Computed values

formula & space group & case & functional & remark & formation energy [eV] \\
\hline
Si$_3$C$_2$Ge & P$\bar{4}$m2 & C$_{i}^{0}$ defect, 48-atom cell, chemical potentials of the pure elements & LDA & doubtful: it includes the strain energy of another functional's geometry & 2.64 \\
K$_2$Na$_2$SSe & P4mm & K$_{i}^{0}$ defect, 24-atom cell, chemical potentials of the pure elements & LDA & doubtful: it includes the strain energy of another functional's geometry & 1.20 \\